1. the gas-phase dissociative electron attachment e⁻ + Ni(OH)(acac) → Ni(OH) + acac⁻, acac: acetylacetonato: PBE0-D3(BJ)//ωB97X-D3(BJ) (remark: not checked against measurements) thermochemical threshold energy at 0 K 1.50 eV